Calculated properties

Formula	Space group	Functional	Hole mass (in the ab plane) [m_e]
tetragonal CsK2PaF8 (cesium potassium protactinium fluoride)	I-4m2	r2SCAN	14